Computed values

CdZnTe$_2$ (space group P3m1, #156) was studied in B3LYP, where its calculated lowest direct band-gap energy E$_{dir}$ equals 1.867 eV. Ge5SiN8 (space group F-43m) was studied in DFT (PBE), where its K$_0$ equals 228 GPa. Within PET-OMAD-S+D3(BJ) (machine-learned potential), In$_5$GaTe$_2$Se$_4$ (space group P3m1, #156) is found to have an enthalpy of formation of -0.3 eV per atom. Co$_2$Pd (space group P$\bar{6}$m2, #187) was studied in AM05, where its N(E) within ~0.2 eV of E$_F$ equals 0.964 states/eV per atom, its near-E$_F$ spin polarization equals -69.10 % and its largest single-site spin moment (m$_{max}$) equals 1.971 μ_B. Within LAK, Ba$_2$CaHf$_3$O$_9$ (space group Amm2, #38) (remark: doubtful) is found to have a harmonic average of the effective mass of holes over crystal directions of 1.354 mₑ. Within DFT-LDA, ferroelectric LiNbO3 (space group R3c) is found to have a calculated band gap of 3.4 eV. In experiments on LiNbO3 (R3c), the band gap is 4.2 eV (trigonal, single crystal). Within PET-OMat-S (machine-learned potential), FeNiB$_8$ (space group C2/m, #12) (remark: without LO-TO splitting) is found to have a highest-frequency Γ mode without LO–TO splitting of 898 cm⁻¹. Within DFT-LDA, aluminium oxide (space group R3m, #160) (remark: doubtful: it includes the strain energy of another functional's geometry) is found to have an enthalpy of formation of -3.4 eV per atom. Measurements on Al2O3 (phase not stated) find a formation enthalpy of -1600 kJ/mol (thermochemical). Ta4Mo2RuCo (space group R-3m) (-2% biaxial strain in the (0001) plane) was studied in DFT (PBE), where its calculated band gap equals 0.0 eV. Ta$_3$Si$_3$C$_5$ (space group Cm, #8) was studied in PET-OMat-S (machine-learned potential), where its K$_0$ equals 220 GPa. Within PET-OMAD-S+D3(BJ) (machine-learned potential), WMo$_3$S$_8$ (space group P$\bar{6}$m2, #187) (uniaxial [11$\bar{2}$0] strain of +0.75%) is found to have an atomic volume of 16 Å³ per atom. La$_2$AuAgSb$_4$ (space group P$\bar{4}$m2, #115) was studied in DFT (PBEsol), where its N(E) within ~0.2 eV of E$_F$ equals 0.281 states/eV per atom.